DFT results

tetragonal Au2AgAl(110) surface [P4/mmm], 4.4 Å film / SOGGA / mean density of states in a window of roughly ±0.2 eV centred on EF 0.529 states/eV per atom
CuZnTe2 [P3m1], (11-20) surface, 4.1 Å film / r²SCAN / mean NN distance 2.478 Å / film thickness (nucleus to nucleus) 3.125 Å / minimum atomic pair distance r_min 2.443 Å
Y2Si2O7 [P43212] / HSE / B0 156 GPa; vs expt.: Y2Si2O7 (γ, P21/c): bulk modulus = 112 GPa (ceramic)
orthorhombic CsRb2Mg12As9 [Cmmm] / GGA-PBEsol / calculated energy gap 1.03 eV
rhombohedral BaBi2O4 [R-3m], freestanding sheet, 2 layers / HSE06+D3 / calculated Eg (direct) 3.821 eV
Ti3O4 [I4/mmm], S substituting for O (4-fold site), 1 in 20 / r2SCAN+D3(BJ)-ATM / ΔE_sub 4.16 eV
orthorhombic CdZn2S3 [Imm2], neutral missing Zn atom, 30-atom cell / HSE (remark: doubtful: the moment doesn't fit the electron count, so bands are partly filled on this k-mesh) / calculated largest energy gap near the Fermi level 2.425 eV / calculated HOMO-LUMO energy gap ΔEHL 0.000 eV / net spin magnetic moment per cell 1.751 μB / largest on-site spin moment 0.348 μB
TaNi6Zn [P-6m2], neutral Zn-on-Ni antisite (site 1 of 2), 24-atom cell / TM (remark: doubtful: the average over energy may be far from the value at the Fermi level itself, and can even change the other way) / mean density of states in a window of roughly ±0.4 eV centred on EF 0.605 states/eV per atom
Cd2ZnHg3S5Te [P1] / Stillinger-Weber (force field) / G_Hill 28.50 GPa / Hill-averaged Young's modulus 74.48 GPa / frequency of the highest optical mode at Γ in the computed cell 418.3 cm⁻¹ / mixing energy relative to Cd2Zn4S5Te and Cd2Hg4S5Te in the P3 structure 1.618 meV/atom / VRH Poisson's ratio 0.307 / longitudinal acoustic velocity (polycrystalline average) 3.991 km/s
MnPd14Ga [P4/mmm], neutral Pd vacancy (site 4 of 5), 32-atom cell / GGA-PBEsol (remark: doubtful) / net spin magnetic moment per cell 9.578 μB
monoclinic Sn2SbTe3Se [C2] / GGA-PBEsol / mean atomic volume 31.8 Å^3/atom
rhombohedral Mn2Cr3AlS8 [R-3m], neutral antisite Mn on the Cr sublattice, 28-atom cell / M08-SO / calculated largest energy gap near the Fermi level 0.996 eV / calculated HOMO-LUMO energy gap ΔEHL 0.000 eV / net spin magnetic moment per cell 1 μB / largest on-site spin moment 4.550 μB